According to r²SCAN, Au1 Se4 Y5 [I4/m, tetragonal] has an elastic constant (C16) of 17.8 GPa.
At the r2SCAN+rVV10 level, Ba3Zn2Bi4 [C2/m] shows an electrons per atom (filled shells, Bi 6p) of 4.5 and a band centre from the Fermi level (filled shells, Bi 6p) of -1.91 eV.
According to r²SCAN, Ca3Ag2 [Immm] has a states at the Fermi level of 0.70 per eV per atom.
According to r²SCAN, the 99Ru Mössbauer effect in Ga4 Ru3 Sc1 [Pmma, orthorhombic] has a mean isomer shift against Ru metal of -0.57 mm/s.
At the r²SCAN level, Zr6C2NSe3 [C2/m] shows a volume of 16 Å³ per atom.
At the r²SCAN level, half-Heusler ScAuSn [F-43m] shows a mean Bader charge (Sc) of 1.64 e, a mean Bader charge (Au) of -1.66 e and a mean Bader charge (Sn) of 0.01 e.
At the r²SCAN level, AgPtO3 [Fd-3m] shows a magnetisation of 0.18 T and a spin polarisation at Fermi level of -96 %.
At the r2SCAN shifted to the HSE06 gap level, H2 N1 Pa1 [Pmmn, orthorhombic] shows a computed onset above band gap of 0.22 eV, an onset of direct absorption at 10 per μm of 1.66 eV, a direct absorption at 589 nm of 14 per μm and an efficiency of an ideal solar cell 0.5 μm thick by direct absorption of 24.0 %.
At the r²SCAN level, the 121Sb Mössbauer effect in Au5 Ca6 Sb1 [Immm, orthorhombic] shows an isomer shift against InSb (Sb) of 0.75 mm/s, a quadrupole coupling (Sb) of 1.23 mm/s, a field gradient Vzz (Sb) of -2.80 ×10²¹ V/m² and a field gradient's asymmetry (Sb) of 0.17.
According to r²SCAN, HfZrIn2 [P4/mmm] has a mean Bader basin volume (Hf) of 18.9 Å³, a mean Bader basin volume (Zr) of 18.0 Å³ and a mean Bader basin volume (In) of 24.8 Å³.
At the r²SCAN level, Hf3 Rh2 Zr2 [C2/m, monoclinic] shows a states at Fermi level with spin-orbit coupling of 0.96 per eV per atom and a cohesive energy with spin-orbit coupling of 6.19 eV/atom.
According to HSE, BaInAlTe4 [P4/nbm] has a computed least direct gap of 1.83 eV, a computed band gap with spin-orbit coupling of 1.36 eV and a computed least direct gap with spin-orbit coupling of 1.53 eV.
According to r2SCAN+rVV10, Cl1 Te4 W1 [P1̄, triclinic] has a volume of 29 Å³ per atom.
At the r²SCAN level, Ag2 Au1 Ga2 [C2/c, monoclinic] shows an absorption of a small sphere in water (400 to 700 nm) of 11 μm²/μm³ and an absorption of a small sphere in water (700 to 1350 nm) of 3.1 μm²/μm³.
According to r²SCAN, Al3 Au4 Ca2 Zn1 [P4̄m2, tetragonal] has a states at the Fermi level of 0.46 per eV per atom.
At the r2SCAN+rVV10 level, Be1 Br1 Cl1 [Ima2, orthorhombic] shows a hole mass (along a) of 2.8 m_e, a hole mass (along c) of 14 m_e and a hole mass (along b) of 18 m_e.
According to r²SCAN, TiPtZn [P-3m1] has a mean Bader basin volume (Ti) of 9.4 Å³, a mean Bader basin volume (Pt) of 23.0 Å³ and a mean Bader basin volume (Zn) of 13.3 Å³.
According to r²SCAN, Au8Sn2Ge [C2/m] has a resistivity times mean free path along worst axis of 17.9 ×10⁻¹⁶ Ω m².
According to HSE, C9H7NO4Zn [C2/c] has a computed least direct gap of 4.76 eV and a computed band gap with spin-orbit coupling of 4.69 eV.
According to r²SCAN, Al1 Au6 Cu1 Sr2 [C2/m, monoclinic] (remark: metallic, and in good metals electrons carry most of the heat) has a bulk over shear modulus of 3.21, a longitudinal sound speed of 3.14 km/s, a transverse sound speed of 1.47 km/s, a mean sound speed of 1.66 km/s, a Debye temperature of 174 K and a minimum lattice thermal conductivity of 0.42 W/(m K).
At the r²SCAN level, Co1 Ga1 Hf4 [I422, tetragonal] shows a magnetic moment of 0.1 μB per atom.
According to r²SCAN, Fe2 Sc2 Zr3 [C2/m, monoclinic] has a states at the Fermi level per eV per atom of its element (Sc 3d) of 0.80, a states at the Fermi level per eV per atom of its element (Zr 4d) of 0.75 and a states at the Fermi level per eV per atom of its element (Fe 3d) of 0.38.
According to r2SCAN+rVV10, CdSnSCl2 [Cmcm] has a bulk over shear modulus of 1.91, a longitudinal sound speed of 3.39 km/s, a transverse sound speed of 1.88 km/s, a mean sound speed of 2.09 km/s, a Debye temperature of 214 K and a minimum lattice thermal conductivity of 0.47 W/(m K).
At the r2SCAN+rVV10 level, C₆H₁₄O₆ [P2₁, monoclinic] shows a nearest neighbours (H–O) of 0.98 Å and a nearest neighbours (C–H) of 1.09 Å.